DFT results

When Sr3AsSb (#59) is calculated with PET-OMAD-S+D3(BJ) (machine-learned potential), the formation energy is -1.12 eV/atom. When Cd2ZnMg2O5 (#8) is calculated with SevenNet-0 (machine-learned potential), the formation energy is -1.75 eV/atom. When Ga4SeSTe4 (#8) is calculated with DFT (LDA) (remark: doubtful: it includes the strain energy of another functional's geometry), the formation energy is -0.36 eV/atom. When TaRh4Al5 (P4/mmm) is calculated with DFT-r2SCAN, the formation energy is -0.99 eV/atom. We ran N12 on ZnNiPdSr (#160) (remark: doubtful: it includes the strain energy of another functional's geometry) and found that its formation energy is -0.28 eV/atom. When Al5Rh2 (#194) is calculated with MACE-MPA-0 (machine-learned potential), the formation energy is -0.72 eV/atom. We ran PET-OMat-S (machine-learned potential) on Si3C2Ge (Pmn21) and found that its formation energy is 0.08 eV/atom. We ran PET-OMat-S (machine-learned potential) on Ni2CoIr12 (#87) and found that its formation energy is -0.01 eV/atom. We ran DFT-PBEsol on NbLuLa2O7 (#40) and found that its formation energy is -3.42 eV/atom. When MgBa2P2 (#36) is calculated with BEEF-vdW (remark: doubtful: it includes the strain energy of another functional's geometry), the formation energy is -1.04 eV/atom. We ran DFT-HSE06 on Y3CTe (Cmcm) (remark: doubtful: it includes the strain energy of another functional's geometry) and found that its formation energy is -0.91 eV/atom. When NpOI (P4/nmm) is calculated with rVV10, the formation energy is -2.52 eV/atom. When ordered MgSe0.25Te0.75 (#38) is calculated with PBEsol+D3(BJ) (remark: doubtful: it includes the strain energy of another functional's geometry), the formation energy is -0.83 eV/atom. When CuTlF3 (#140) is calculated with DFT-PBEsol, the formation energy is -1.60 eV/atom. When SrHN (#107) is calculated with rev-vdW-DF2 (remark: doubtful: it includes the strain energy of another functional's geometry), the formation energy is -0.77 eV/atom. When Ta4MoC4 (I4/m) is calculated with DFT-PBEsol, the formation energy is -0.63 eV/atom.